Within rev-vdW-DF2, SiOC(CF3)(CHC(CF3)(O))* → hfac* + Si* on the Ir(100) surface (hfac: hexafluoroacetylacetonate) (remark: this method missed its lab check) is found to have an Ea from the adsorbed reactant of 0.43 eV.
Within r2SCAN+rVV10//rev-vdW-DF2, the reaction SiH3N(CH3)2* → N(CH3)2* + SiH3* on Si-terminated C54-TiSi2(111) precovered with 3.9 (Cp) per nm² (1.82 nm² of surface per periodic cell) (remark: the same calculation in rev-vdW-DF2 missed its lab check on clean surfaces' barriers; it may split as it lands; the layer has a lower arrangement that the search missed; the surface itself rearranges; the layer rearranges into a higher form than its reference, and a lower one may exist; getting through the layer probably has a higher barrier) is found to have an Ea from the adsorbed reactant of 1.12 eV.
Within rev-vdW-DF2, the reaction CH2NH* → CH2N* + H* on Al-terminated D023-ZrAl3(110) (remark: this method missed its lab check) is found to have an Ea from the adsorbed reactant of 1.07 eV and a transition-state energy referenced to the vapour-phase reactant of -0.73 eV.
Within r2SCAN+rVV10//rev-vdW-DF2, the reaction Hf(N(CH3)2)(Cp)* → Hf(N(CH3)2)* + (Cp)* on Si-terminated HfSi(210) (axes b < c < a) (remark: the same calculation in rev-vdW-DF2 missed its lab check; the saddle has no imaginary mode on a rigid slab; a much lower path may exist) is found to have an Ea from the adsorbed reactant of 2.43 eV.
Within r2SCAN+rVV10//rev-vdW-DF2, the elementary step SiH3N(C(CH3)(NCH3))(CH3)* → SiH3* + Me-amd* on Ni/Si-terminated NiSi(010), axis setting b < a < c (Me-amd: N,N'-dimethylacetamidinate) (remark: the same calculation in rev-vdW-DF2 missed its lab check; it probably has a faster way to split) is found to have an Ea from the adsorbed reactant of 0.41 eV and a transition-state energy referenced to the vapour-phase reactant of -2.09 eV.
N2O(ads) → NO(ads) + N(ads) on acetylacetonate-covered Rh(111) (1.9 ligands/nm²) (1.57 nm² cell, acac: acetylacetonate) was studied in rev-vdW-DF2 (remark: this method missed its lab check on clean surfaces' barriers), where its Ea from the adsorbed reactant equals 0.26 eV, its transition-state energy relative to the separately adsorbed products equals 2.20 eV and its transition-state energy referenced to the vapour-phase reactant equals -0.38 eV.
the reaction Co(acac)3* → Co(CH3C(O)CHC(CH2)O)(acac)2* + H* on Co/Si-terminated CoSi(100) precovered with 20.5 Co per nm² (1.56 nm² cell, acac: acetylacetonate) was studied in rev-vdW-DF2 (remark: this method missed its lab check on clean surfaces' barriers), where its Ea from the adsorbed reactant equals 0.09 eV, its transition-state energy referenced to the vapour-phase reactant equals -2.70 eV and its transition-state energy relative to that on the clean surface, both referenced to the gas phase equals -1.27 eV.
the reaction CoCp(CO)2* → Co(CO)2* + (Cp)* on Si-terminated CoSi2(111) precovered with 6.1 I per nm² (1.49 nm² of surface per periodic cell) was studied in r2SCAN+rVV10//rev-vdW-DF2 (remark: the same calculation in rev-vdW-DF2 missed its lab check on clean surfaces' barriers; the layer rearranges into a higher form than its reference, and a lower one may exist; the search may have missed a lower arrangement of the layer; a lower path may have been missed; only an estimate, as no saddle converged; DFT didn't follow the whole path), where its Ea from the adsorbed reactant equals 1.57 eV and its transition-state energy referenced to the vapour-phase reactant equals 0.98 eV.
Within rev-vdW-DF2, the reaction CH3NCH2* → CH3NCH* + H* on Al-terminated NiAl(100) (remark: this method missed its lab check) is found to have an Ea from the adsorbed reactant of 0.65 eV and a transition-state energy referenced to the vapour-phase reactant of -2.05 eV.
the reaction HCOOH* → HCO* + OH* on Ru(10-15) precovered with 2.4 Me-amd per nm² (1.69 nm² cell, Me-amd: N,N'-dimethylacetamidinate) was studied in rev-vdW-DF2 (remark: this method missed its lab check on clean surfaces' barriers), where its Ea from the adsorbed reactant equals 0.22 eV.
the reaction Mo(CH2CHCH2)Cp(CO)2* → MoCp(CO)2* + CH2CHCH2* on Mo(110) precovered with 11.4 O per nm² (1.75 nm² of surface per periodic cell) was studied in rev-vdW-DF2 (remark: this method missed its lab check on clean surfaces' barriers; the layer rearranges into a higher form than its reference, and a lower one may exist; the layer has a lower arrangement that the search missed), where its Ea from the adsorbed reactant equals 0.31 eV.
the AlH(CH3)2I* → AlH(CH3)2* + I* step on the (101) face of Al/Cu-terminated θ-CuAl2 was studied in rev-vdW-DF2 (remark: this method missed its lab check; a bond is so stretched that an adsorbate may be little more than its pieces; the barrier may be far too high, as the path may not begin at the reactant's lowest pose), where its Ea from the adsorbed reactant equals 0.35 eV.
Within RPBE//rev-vdW-DF2, loss of one H atom from adsorbed CH2CH2NCH2 to the surface, forming CH2CHNCH2* and H*, on Al-terminated Ni2Al3(10-11) is found to have an Ea from the adsorbed reactant of 0.38 eV.
Within optB88-vdW//rev-vdW-DF2, the reaction AlH(CH3)* → AlH* + CH3* on Al/Ru-terminated RuAl(110) (remark: the same calculation in rev-vdW-DF2 missed its lab check) is found to have an Ea from the adsorbed reactant of 1.53 eV.
the reaction Hf(NH3)Cp2Cl* → Hf(HCl)(NH2)Cp2* on Hf/N-terminated HfN(100) was studied in optB88-vdW//rev-vdW-DF2 (remark: the same calculation in rev-vdW-DF2 missed its lab check; only an estimate, as no saddle converged; a reactant or product has no intact minimum), where its Ea from the adsorbed reactant equals 2.18 eV.
Within optB88-vdW//rev-vdW-DF2, the decomposition of surface-bound CH3N(C)CHCH(O)N(CH3)CH3 to surface-bound CH3N(C)CHCH(O)N(CH2)CH3 and hydrogen adatom on Co(0001) (remark: the same calculation in rev-vdW-DF2 missed its lab check) is found to have an Ea from the adsorbed reactant of 1.08 eV.
Within RPBE//rev-vdW-DF2, the reaction AlCpI2* → AlCpI* + I* on Al/Cu-terminated η2-CuAl(001) (axes b < c < a) (remark: an adsorbate's ring lies on the surface, and has nearly left its metal; the barrier may be too low, as DFT didn't follow the whole path) is found to have an Ea from the adsorbed reactant of 0.03 eV.
Within r2SCAN+rVV10//rev-vdW-DF2, the decomposition of surface-bound CHCHCHC to surface-bound CCHCHC and hydrogen adatom on Pt(111) (remark: the same calculation in rev-vdW-DF2 missed its lab check) is found to have an Ea from the adsorbed reactant of 0.29 eV.
Within r2SCAN+rVV10//rev-vdW-DF2, the CCHCHCC* fragmentation step giving CHCC* + CHC* on an Cu(111) slab (remark: the same calculation in rev-vdW-DF2 missed its lab check) is found to have an Ea from the adsorbed reactant of 1.88 eV.
the reaction AlH(dmap)* → AlH* + dmap* on Ni(111) (dmap: 1-dimethylamino-2-propoxide) was studied in optB88-vdW//rev-vdW-DF2 (remark: the same calculation in rev-vdW-DF2 missed its lab check; DFT didn't follow the whole path), where its Ea from the adsorbed reactant equals 0.40 eV.